We ran PBE0-D4//rev-vdW-DF2 on solid Mg(thf)(C5H5)2 (molecular solid, space group: C2/c, formula units per primitive cell: 2) (remark: the same calculation in rev-vdW-DF2 missed its lab check on differences between like compounds; melting and decomposition are ignored; this method overstates metal-organics' vapor pressures, on average over tenfold; a very soft mode may overstate the entropy and pressure) and found that its log10 of the vapor pressure in Pa (25 °C) is -0.4, its log10 of the vapor pressure in Pa (75 °C) is 2.3, its log10 of the vapor pressure in Pa (125 °C) is 4.3, its log10 of the vapor pressure in Pa (175 °C) is 5.8 and its sublimation temperature at a vapor pressure of 1 Torr is 345 K. When solid Cr(C7H5N)2 (C7H5N has SMILES N#Cc1ccccc1) (molecular solid, space group: P21/c, formula units per primitive cell: 4) is calculated with PBE0-D4//rev-vdW-DF2 (remark: the same calculation in rev-vdW-DF2 missed its lab check on differences between like compounds; melting and decomposition are ignored; this method overstates metal-organics' vapor pressures, on average over tenfold), the log10 of the vapor pressure in Pa (25 °C) is -3.0, the log10 of the vapor pressure in Pa (125 °C) is 1.9, the log10 of the vapor pressure in Pa (175 °C) is 3.5, the log10 of the vapor pressure in Pa (225 °C) is 4.7 and the sublimation temperature at a vapor pressure of 1 Torr is 406 K. When solid-phase Fe3(CO)9Te2 (molecular solid, space group: P-1, formula units per primitive cell: 2) is calculated with r2SCAN-D4//rev-vdW-DF2 (remark: the same calculation in rev-vdW-DF2 missed its lab check on differences between like compounds; melting and decomposition are ignored; this method overstates metal-organics' vapor pressures, on average over tenfold), the log10 of the vapor pressure in Pa (25 °C) is -2.1, the log10 of the vapor pressure in Pa (50 °C) is -0.5, the log10 of the vapor pressure in Pa (100 °C) is 1.9, the log10 of the vapor pressure in Pa (150 °C) is 3.8 and the sublimation temperature at a vapor pressure of 1 Torr is 378 K. We ran rev-vdW-DF2 on solid Mn(C3HF4)(CO)5 (C3HF4 has SMILES FC(F)=[C-]C(F)F) (molecular solid, space group: P21/c, formula units per primitive cell: 4) (remark: this method missed its lab check on differences between like compounds; melting and decomposition are ignored; this method overstates metal-organics' vapor pressures, on average over tenfold; this functional's sublimation energies depend on the pseudopotentials) and found that its log10 of the vapor pressure in Pa (-50 °C) is -0.7, its log10 of the vapor pressure in Pa (0 °C) is 2.6, its log10 of the vapor pressure in Pa (25 °C) is 3.8, its log10 of the vapor pressure in Pa (50 °C) is 4.9 and its sublimation temperature at a vapor pressure of 1 Torr is 265 K. We ran r2SCAN+rVV10//rev-vdW-DF2 on solid Au(C9H18N2)(hmds) (C9H18N2 has SMILES CC(C)N1[C-]=[N+](C(C)C)CC1) (molecular crystal, space group C2/c, 2 formula units per primitive cell) (remark: the same calculation in rev-vdW-DF2 missed its lab check on differences between like compounds; melting and decomposition are ignored) and found that its log10 of the vapor pressure in Pa (25 °C) is -6.5, its log10 of the vapor pressure in Pa (125 °C) is 0.0, its log10 of the vapor pressure in Pa (175 °C) is 2.1, its log10 of the vapor pressure in Pa (225 °C) is 3.8 and its sublimation temperature at a vapor pressure of 1 Torr is 450 K. We ran rev-vdW-DF2 on solid C9H19BN2 (SMILES [BH3-]c1n(C(C)C)cc[n+]1C(C)C) (molecular solid, space group: P21/c, formula units per primitive cell: 4) (remark: this method missed its lab check on differences between like compounds; melting and decomposition are ignored; a very soft mode may overstate the entropy and pressure; this functional's sublimation energies depend on the pseudopotentials) and found that its log10 of the vapor pressure in Pa (25 °C) is -1.6, its log10 of the vapor pressure in Pa (50 °C) is -0.2, its log10 of the vapor pressure in Pa (100 °C) is 2.2, its log10 of the vapor pressure in Pa (150 °C) is 4.0 and its sublimation temperature at a vapor pressure of 1 Torr is 371 K.